Compound; Space group; System; experiment; Functional; Remark; Result
Pb3ZrNb2O9; Pm; -; -; LDA; -; electronic DOS in a window of about ±0.4 eV centered on the Fermi energy 0.295 states/eV per atom
Rb2Mg2SbBi; P4mm; -2% uniaxial strain along [001]; -; PBE+D3(BJ); -; calculated E_g (direct) 0.789 eV
AlGaO3; R3c; +2.4% biaxial strain in the (0001) plane; -; LDA; -; electron band mass 0.33 m_0
La3YO6; P3m1; -3% uniaxial strain along [1-100]; -; PBE; -; "strain energy 2.667 meV/atom; uniaxial stress (tension positive) -2.003 GPa"
In4AlP5; Imm2; at 6 GPa; -; PBE; -; "lattice parameter along the a axis 4.035 Å; lattice constant b 20.19 Å; c 5.698 Å; ρ 4.588 g/cm^3; average distance from each atom to its closest neighbor 2.434 Å; minimum first-shell coordination distance d_min of P 2.329 Å"
Os2Si3; Pbcn; +1.5% biaxial strain in the (001) plane; -; PET-MAD-S 1.6 (machine-learned potential); -; "strain energy 7.654 meV/atom; average in-plane stress (tensile positive) 5.745 GPa"
Gd2O3; Ia-3; -; formation enthalpy -1817 kJ/mol; PBE; -; formation energy -3.46 eV/atom
InGaSe2; -; ultrathin sheet; -; HSE06@PBE; -; calculated E_g (direct) 2.527 eV
Mo2N; R-3m; -0.75% biaxial strain in the (0001) plane; -; PW91; -; "electronic DOS in a window of about ±0.2 eV centered on the Fermi energy 0.573 states/eV per atom; Fermi-surface average of v_F 3.992 10⁵ m/s"
PbO; -; sheet, +0.5% biaxial strain in its plane; -; PBE; without LO-TO splitting; highest-frequency Γ mode without LO–TO splitting 448 cm-1
IrPt2PdSi4; Pm; +2% biaxial strain in the (001) plane; -; SevenNet-0 (machine-learned potential); -; atomic volume 15.4 Å³/atom
pyrite-type MgTe2; Pa-3; +3% biaxial strain in the (111) plane; -; PBE+D3; doubtful; orientationally averaged effective hole mass (harmonic average) 0.526 m_0
Ba2Cr2MnO8; C2/m; -; -; r²SCAN; -; largest single-site spin moment (m_max) 2.940 μB
Sr2TiPbO6; Fm-3m; on the lattice of Ba2TiPbO6; -; WC; -; calculated E_g (direct) 1.282 eV
SrVBi2; I4/mmm; -; -; SevenNet-0 (machine-learned potential); -; lowest ω_opt(Γ) (< 0 if imaginary) 28.35 cm-1
HoNi4In4Ga4; I4/mmm; -; -; PBE; -; atomic volume 17.1 Å³/atom